At the r2SCAN+rVV10 level, a Ga atom (in Cl3GaHHfO2; bonded to 2 O, and to 2 O of the surface) of the adsorbed product of the step Ga-O-H* + HfCl4 → Ga-O-HfCl3* + HCl (earlier: GaMe3 binds at O-H and loses Me as CH4, then H2O replaces the grafted group's Me with OH, releasing CH4 (twice)) on α-cristobalite SiO₂(101) slab with single (Q3) silanols at a coverage of 4.9 nm⁻² (adsorbed at an areal density of 0.61/nm²) (remark: the product may have lower forms) shows a length of the Ga–O bond of 1.79 Å, a distance from Ga to the nearest surface O atom of 1.78 Å, a longest Ga–O bond length to the surface of 2.08 Å and a height z (z = 0 at the top heavy atom of the adsorbate-free surface) of 0.8 Å.